crystal & symmetry & functional & remark & result \\
\hline
Ni2Ga2Sn & P-3m1 & r2SCAN & - & mass density 8.220 g/cc; average nearest-neighbor distance ⟨d$_{NN}$⟩ 2.412 Å; unit-cell parameter a 4.233 Å; c-axis lattice parameter 4.888 Å; mean Ni-site bond distance (CN = 7) 2.552 Å \\
CrCo3Ni & Cm & r2SCAN & doubtful & mass density 8.626 g/cc; average nearest-neighbor distance ⟨d$_{NN}$⟩ 2.452 Å; unit-cell parameter a 7.858 Å; b-axis lattice constant 3.546 Å; c-axis lattice parameter 5.569 Å; interaxial angle β in the conventional cell 134.5 degrees \\
Cu2Al2Se3S & Pm & r2SCAN & - & mass density 3.635 g/cc; average nearest-neighbor distance ⟨d$_{NN}$⟩ 2.241 Å; unit-cell parameter a 5.800 Å; b-axis lattice constant 6.095 Å; c-axis lattice parameter 5.818 Å; interaxial angle β in the conventional cell 91.61 degrees \\
hexagonal TiNiIn & P6$_{3}$/mmc & r2SCAN & - & mass density 7.844 g/cc; average nearest-neighbor distance ⟨d$_{NN}$⟩ 2.624 Å; unit-cell parameter a 4.452 Å; c-axis lattice parameter 5.461 Å; mean Ni-site bond distance (CN = 11) 2.785 Å \\
orthorhombic Ti$_{2}$TaGe$_{3}$ & Pmmm & PBEsol & - & mass density 8.766 g/cc; average nearest-neighbor distance ⟨d$_{NN}$⟩ 2.762 Å; unit-cell parameter a 2.891 Å; b-axis lattice constant 3.735 Å; c-axis lattice parameter 8.675 Å; mean Ge-site bond distance (CN = 12) 2.810 Å \\
NbW2RuN4 & P3m1 & PBEsol & - & mass density 12.65 g/cc; average nearest-neighbor distance ⟨d$_{NN}$⟩ 2.118 Å; unit-cell parameter a 2.872 Å; c-axis lattice parameter 11.34 Å; mean W-site bond distance (CN = 6) 2.163 Å \\
rhombohedral ordered In$_{0.2}$Ga$_{0.8}$P$_{0.8}$Sb$_{0.2}$ & R3m & r2SCAN & - & mass density 4.647 g/cc; average nearest-neighbor distance ⟨d$_{NN}$⟩ 2.420 Å; unit-cell parameter a 3.987 Å; c-axis lattice parameter 49.77 Å; mean P-site bond distance (CN = 4) 2.413 Å \\
tetragonal La$_{5}$YAu$_{4}$Cd$_{2}$ & I4mm & r2SCAN & - & mass density 9.099 g/cc; average nearest-neighbor distance ⟨d$_{NN}$⟩ 3.212 Å; unit-cell parameter a 5.363 Å; c-axis lattice parameter 22.80 Å; mean Cd-site bond distance (CN = 14) 3.539 Å \\